Computed values

r2SCAN with HSE06 band edges gives GaZr deposited on a-SiO₂ (remark: a learned potential made the glass; doubtful) a hole Schottky barrier of 5.35 eV.
r2SCAN+rVV10 predicts that CaTe (100) deposited on CuGaS₂ (110) has a work of separation W_sep of 0.432 J/m^2, a closest atomic contact across the interface of 2.72 Å and a dipole potential step across the interface of -1.08 eV.
r2SCAN+rVV10 gives bilayer TaTcTe4 a normal stiffness Kn of 39.8 GPa/nm, a shear stiffness Ks of 19.8 GPa/nm and an interlayer gap between outermost atomic planes of 2.83 Å.
r2SCAN+rVV10 gives HoRh (110) deposited on hexagonal CdS (112̄0) a closest atomic contact across the interface of 2.45 Å and a dipole potential step across the interface of -0.491 eV.
r2SCAN+rVV10 with HSE06 band edges gives a NbIr₃ (100)/MgTe (112̄0) stack (remark: this method failed a lab check: a barrier's change between two metals on one substrate) an electron Schottky barrier of 0.878 eV and a hole Schottky barrier of 2.24 eV.
r2SCAN+rVV10 with HSE06 band edges predicts that Cs₂ZrCl₆ (111)/CaCd₂As₂ (0001) has an Ev(Cs₂ZrCl₆) - Ev(CaCd₂As₂) of -4.38 eV and an Ec(Cs₂ZrCl₆) - Ec(CaCd₂As₂) of -0.365 eV.
DFT (r2SCAN) gives CoMo deposited on a-ZrO₂ (remark: a learned potential made the glass) a metal work function after separation from the dielectric of 4.20 eV and an unrelaxed W_sep of 2.62 J/m^2.
r2SCAN+rVV10 gives AgScO₂ (0001) deposited on AlInN₂ (010) [wurtzite (10-10)] a work of separation W_sep of 2.31 J/m^2, a closest atomic contact across the interface of 2.11 Å and a dipole potential step across the interface of -1.01 eV.